DFT results

At the RPBE level, the FePt4 (121) surface (I4/m) (slab: large) shows a RPBE ΔE_ads(*H) of -0.39 eV, a RPBE ΔE_ads(*O) of 1.09 eV and a DFT-RPBE ΔΔE_ads(H − O) of -1.49 eV. According to RPBE, the (0001) surface of Ru3Ir (R-3m) (slab: large) has a RPBE ΔE_ads(*H) of -0.27 eV. According to RPBE, Zr2TaC3 (Immm) (slab: large) has a RPBE ΔE_ads(*H) of -0.10 eV. According to RPBE, the (121) surface of Cu4Ge (I4/m) has a RPBE ΔE_ads(*H) of -0.18 eV, a RPBE adsorption energy of OH of 0.32 eV and a ΔE_H* − ΔE_OH* from RPBE of -0.49 eV. At the RPBE level, the (001) surface of ZrP2 (P4/nmm) shows a RPBE ΔE_ads(*H) of -0.55 eV. At the RPBE level, the La4IrO7 (20-1) surface (C2/m) shows a RPBE ΔE_ads(*H) of -0.57 eV. At the RPBE level, the LaPb7 (001) surface (P4/mmm) shows a RPBE ΔE_ads(*H) of 0.69 eV, a RPBE adsorption energy of CO of -0.01 eV and a ΔE_H* − ΔE_CO* from RPBE of 0.70 eV. At the RPBE level, the NiCu4Zn (113) surface (Pmma) (remark: relaxed again to a volume 8% larger than its try's) shows a RPBE ΔE_ads(*H) of -0.39 eV. At the RPBE level, the RhTi3Se6 (0001) surface (P-31m) shows a RPBE ΔE_ads(*H) of 0.06 eV. According to RPBE, the (111) surface of Fe3Ni20B6 (Fm-3m) has a RPBE ΔE_ads(*H) of -0.49 eV, a RPBE adsorption energy of OH of -0.01 eV and a ΔE_H* − ΔE_OH* from RPBE of -0.48 eV. At the RPBE level, the MoRe2As7 (112) surface (I4/mmm) shows a RPBE ΔE_ads(*H) of -0.10 eV. At the RPBE level, the Ca2TaN3 (100) surface (Cmc21) shows a RPBE ΔE_ads(*H) of 0.33 eV. According to RPBE, the As4S4 (110) surface (C2/c) has a RPBE ΔE_ads(*H) of 0.84 eV. According to RPBE, the (10-12) surface of Ti3SnN2 (P63/mmc) (slab: large) has a RPBE ΔE_ads(*H) of -1.06 eV. At the RPBE level, the NiZnAs (210) surface (F-43m) (remark: relaxed again to a volume 9% larger than its try's) shows a RPBE ΔE_ads(*H) of -0.23 eV. According to RPBE, MgRh2Ge2 (P-3m1) has a RPBE ΔE_ads(*H) of 0.04 eV.